Calculated properties

We ran rev-vdW-DF2//r2SCAN+rVV10 on the etch step (*N)(*O)2Si(OH) + H2O(g) + H2O(g) → (*O)2Si(OH)2 + *NH + H2O(g) (H2O breaking the Si-N back bond, with a second H2O as the proton's relay) on amorphous Si2N2O with 1.7 NH2, 3.4 OH and 3.4 NH per nm² (at the Si that starts bonded to O at 1.62, O at 1.63, O at 1.63 and N at 1.71 Å, whose 1.71 Å bond breaks, 1.18 nm² cell) (remark: not checked against measurements; one patch of a glass that a learned potential made; one site of one small amorphous model; the surface is metastable, as it has a lower form) and found that its co-adsorption energy of the two reactant molecules (negative if bound) is -1.49 eV and its net energy change from separated reactants to separated products at the best site located is -0.27 eV. We ran LAK + Landauer transport on Ni impurity at the hcp Ru (11-21)[1-100] symmetric tilt GB (occupying Ru lattice sites, 1.19 solutes per nm²) (remark: the same calculation in r2SCAN missed its lab check on pure metals' clean boundaries; may not be converged) and found that its excess specific resistance relative to the clean boundary is 0.040 fΩ m², its resistance–area product (RA) is 0.437 fΩ m², its mean electron reflectivity is 40.7 % and its G/A (Landauer) is 0.9304 ×10¹⁵ S/m². We ran rev-vdW-DF2 on the band of the N-H stretch of weakly hydrogen-bonded NH bonded to two Si (9 modes per cell) on β-Si3N4(0001) with 6.0 F and 6.0 NH per nm² (cell area 1.5 nm²) (remark: not checked against measurements) and found that its I_IR per cell (E ⊥ surface) is 140 km/mol. We ran DD-PBE0 on HSE06 geometries on hafnium replacing yttrium paired with hydrogen at an interstitial site (Hf_Y–Hᵢ) in cubic yttrium sesquioxide (Ia-3) (charge -1, spin 1/2, on the Y site with 6 O at a mean 2.28 Å, about C1 symmetry, nucleus: Y with 6 O at 2.27 to 2.36 Å, 3.81 Å from the atom with the most spin) (remark: hardly checked against measurements for such a metal; the orbital term is left out, and may be large; the isotropic part lacks core polarization) and found that its isotropic hyperfine constant a of yttrium-89 is -30.7 MHz and its axial component b of the ⁸⁹Y hyperfine tensor (where A∥ = a + 2b) is -1.53 MHz. When an O atom (neighbours Zn at 2.01 Å (which has 4 O), Zn at 2.10 Å (4 O), In at 2.13 Å (4 O), In at 2.28 Å (6 O); 2.85 Å from the defect) at an O vacancy (charge 0; the missing O was bonded to 1 In, 1 Ga and 2 Zn; nearest metals Ga at 1.6 Å, Zn at 1.8 Å, In at 2.2 Å, Zn at 2.6 Å and Ga at 3.5 Å) in amorphous InGaZnO4 of low density (5.53 g/cm³) (1 eV broadening, energy scale calibrated to ZnO's measured peak) is calculated with r2SCAN with half a core hole (remark: not checked against measurements; a learned potential made the glass), the X-ray absorption cross-section σ at O K-edge peak 1 of 3 is 1.06 Mb, the O K-edge absorption cross section at the 2nd of 3 peaks is 1.00 Mb and the O K-edge absorption cross section at the 3rd of 3 peaks is 0.53 Mb. We ran transition-state theory on r2SCAN+rVV10 on the reaction O-Mn(EtCp)* + H2S → O-Mn(SH)* + EtCpH (co-reactant's ligand exchange; following O-H* + Mn(EtCp)2 → O-Mn(EtCp)* + EtCpH; the grafted Mn is bonded to one O and one OH of the surface) on OH-terminated α-cristobalite SiO₂(101), 4.9 single SiOH/nm² (1.63 nm² surface cell) (remark: this method missed its lab check on barriers; the products lie above the transition state) and found that its log₁₀ of the rate of crossing the barrier from the gas, per free site, in s⁻¹, at p = 1 Torr and T = 100 °C is 3.3, its log₁₀ of the rate of crossing the barrier from the gas, per free site, in s⁻¹, at p = 1 Torr and T = 200 °C is 3.1, its log₁₀ of the rate of crossing the barrier from the gas, per free site, in s⁻¹, at p = 1 Torr and T = 300 °C is 2.9, its log₁₀ of the rate of crossing the barrier from the gas, per free site, in s⁻¹, at p = 1 Torr and T = 400 °C is 2.9, its common logarithm of the rate constant in s⁻¹ for the adsorbed reactant to cross the barrier at 100 °C is 7.3 and its common logarithm of the rate constant in s⁻¹ for the adsorbed reactant to cross the barrier at 200 °C is 8.2. When one impact of a neutral 15 eV Ar atom on F-bearing amorphous Al₂O₃, rearranged (straight down the normal, aimed 1.32 Å off the F atom sitting 0.7 Å above the top and 1.45 Å off the Al atom sitting 0.5 Å below the top, slab at 0 K) is calculated with r2SCAN molecular dynamics (remark: one trajectory, not a mean; a learned potential made the glass), the maximum recoil energy E_r,max of F slab atoms is 3.96 eV. We ran HSE06 ΔSCF on r2SCAN+rVV10 geometries on an O atom (bonded to H and C, and to Zn of the surface; donating an H bond to O) of intact adsorbed EtOH on bare wurtzite ZnO(10-10) (coverage 0.75 per nm²) and found that its E_B(O 1s) (adsorbate-free surface E_vac = 0, calibrated to one experimental line) is 537.92 eV and its ΔBE(O 1s) vs. the substrate peak is 2.55 eV.